DFT results

r²SCAN run on (101) RhZrGe surface [Pnma], outermost layer Ge, subsurface Zr finished: E_surf = 1.8 J/m2
HSE run on NaNd2OsO6 [P21/c], (11-3) surface, ending in O over 2 O, from the bulk band edges (remark: 4f levels left out) finished: valence band maximum below the vacuum level = 5.8 eV
r²SCAN run on (114) ordered Hf0.5Zr0.5O2 surface [I41/a], outermost layer half a plane of O, subsurface half a plane of O and HfZr finished: surface relaxation Δz of the outer O atoms (relative to the slab center, outward positive) = 0.11 angstrom
HSE run on AgIn0.5Sc0.5O2 [R-3m], random alloy finished: calculated VBM–CBM gap = 2.6 eV
r²SCAN run on (100) PdBaF4 surface [I4/mcm], outermost layer 2 F, subsurface BaPd finished: calculated surface gap = 1.89 eV
r2SCAN+rVV10 with HSE06 band edges run on Rb2PtCl6 [Fm-3m], interstitial Li, in the growth that favours it most (remark: further charges may be stable) finished: formation energy for E_F in the middle of the band gap = 0.24 eV
r²SCAN run on (010) diantimony trioxide surface [Pccn], outermost layer O, subsurface Sb, from the bulk band edges finished: valence band maximum below the vacuum level = 6.1 eV
r2SCAN+rVV10 run on Ba2CaSnS4 [P2/m], (111) surface, ending in Ba2CaSnS4 over Ba2CaSnS4 finished: direction-averaged surface stress (tensile positive) = 0.4 N/m
r²SCAN run on bismuth iridate pyrochlore, gold dissolved at low concentration (remark: it replaces Bi) finished: E_sol at the solubility limit = 0.74 eV, volume change of the host lattice = -3.8 Å³ per solute atom
r2SCAN with HSE06 band edges run on M'-lutetium tantalate, Lu interstitial (Lu_i), in the growth that favours it most finished: formation energy for E_F in the middle of the band gap = 2.37 eV
r²SCAN run on (111) Os2ThB2 surface [Fddd], outermost layer Th, subsurface B finished: E_surf = 2.0 J/m2
r2SCAN with HSE06 band edges run on AgCuHgSiS4 [I-4], F on S's site, in the growth that favours it most finished: formation energy for E_F in the middle of the band gap = 0.82 eV
PBE0 run on alpha-aluminium oxide, Si–N complex (Si_Al–N_O) (remark: N_O–Si_Al(+4) may not be converged) finished: (4+/3+) CTL above the VBM = 0.89 eV
r2SCAN+rVV10 run on Ag3SbSe2S2 [C2], excess electron self-trapped as a small polaron (remark: no self-trapped carrier was found) finished: self-trapping energy E_ST = 0.00 eV
r²SCAN run on (111) C15 Rh2Yb surface, outermost layer half a plane of Rh, subsurface Yb finished: WF = 2.8 eV
r²SCAN run on (001) GaNi2Ti2Sb surface [I-42d], outermost layer half a plane of Ni, subsurface Ti finished: surface relaxation Δz of the outer Ni atoms (relative to the slab center, outward positive) = -0.22 angstrom
r2SCAN+rVV10 run on AuTaTe5 [Cmcm], (041) surface, ending in Te (out of AuTe2) over Te (out of TaTe), Te, Au, Te, Te, Ta (out of TaTe) and AuTe2 and, on the other side, ending in Te (out of TaTe) over Te, Te, Te, Ta (out of TaTe), AuTe (out of AuTe2) and TaTe finished: surface energy γ̄ (mean of top and bottom surfaces) = 0.25 J/m2, isotropic part of the mean tensile surface stress = 0.1 N/m
HSE run on 4H-SiC [P63mc], As on Si's site next to interstitial N finished: (2+/+) CTL above the VBM = 0.26 eV, (2+/+) CTL below the CBM = 2.88 eV, (+/0) CTL above the VBM = 1.65 eV, (+/0) CTL below the CBM = 1.49 eV
r²SCAN run on (112) calcium tungsten oxide surface [I41/a], outermost layer O, subsurface O finished: calculated surface gap = 4.32 eV
HSE run on CuBSSe [I-42d], disordered solid solution finished: calculated VBM–CBM gap = 2.4 eV
r2SCAN+rVV10 run on (001) MnBaSb2 surface [I4/mmm], outermost layer 2 Sb, subsurface Ba and, on the other side, outermost layer Ba, subsurface Sb finished: surface energy γ̄ (mean of top and bottom surfaces) = 1.13 J/m2, isotropic part of the mean tensile surface stress = 0.9 N/m
r2SCAN with HSE06 band edges run on Mo2O11P2 [Pnma], Mo-site Nb (Nb_Mo), site 4c at 0.25 0.25 0.48 finished: unpaired electron number in the q = +2 state = 1, unpaired electron number in the q = +1 state = 0.00, unpaired electron number in the q = -1 state = 0.00
r²SCAN run on Mn2YSiN [Cmcm], neutral Si vacancy (V_Si), Si-rich finished: formation energy without structural relaxation = 2.82 eV, change in net magnetic moment = 2.4 μB
r²SCAN run on (001) monoclinic titanium monoxide surface, outermost layer TiO, subsurface Ti and, on the other side, outermost layer O, subsurface TiO finished: surface energy γ̄ (mean of top and bottom surfaces) = 1.69 J/m2, isotropic part of the mean tensile surface stress = 0.5 N/m